DFT results

Compound; System; Method; Remark; Log10 of the rate of crossing the barrier in s⁻¹ (from the gas at 1 Torr, per free site, 25 °C); Log10 of the rate of crossing the barrier in s⁻¹ (from the gas at 1 Torr, per free site, 250 °C); Log10 of the rate of crossing the barrier in s⁻¹ (from the gas at 1 Torr, per free site, 600 °C); Log10 of the rate constant of crossing the barrier in s⁻¹ (from the adsorbed state, 25 °C); Log10 of the rate constant of crossing the barrier in s⁻¹ (from the adsorbed state, 250 °C); Log10 of the rate constant of crossing the barrier in s⁻¹ (from the adsorbed state, 600 °C)
Ge(111) with a monolayer of H (one on each outermost Ge atom); "etch step (*Ge)2GeCl2 + HCl(g) → (*Ge)GeCl3 + *GeH (HCl breaking the Ge-Ge back bond; once the site has reacted with 1 HCl), 1.25 nm² cell"; transition-state theory on HSE06-D3(BJ)//r²SCAN+rVV10; r2SCAN+rVV10 missed its lab check on barriers; -23.9; -12.2; -5.8; -18.9; -5.5; 1.7